Simulation summary

Crystal & Case & Method & Remark & Initial-state oxygen 1s core-electron binding energy minus its mean value in the film without defects [eV] & ΔEB(O 1s, initial state) with respect to the same site in the defect-free cell [eV] \\
\hline
InGaZnO4 (amorphous, low density, 5.53 g/cm³) & O atom (bonded to 2 In, 1 Ga and 1 Zn; to 1 In, 1 Ga and 1 Zn without the defect; 2.89 Å from the defect) at interstitial H (charge -1; as H on metal; nearest metals Zn at 1.6 Å, Zn at 1.7 Å, Zn at 2.5 Å, Zn at 2.9 Å and Zn at 3.1 Å) & r2SCAN meta-GGA & not checked against measurements; a learned potential made the glass; usually not the lowest form at this charge; includes a lasting rearrangement of the glass; without the cell's charged background, about 0.2 eV higher per unit of positive charge; with the core hole its sign may differ & -0.29 & -0.10 \\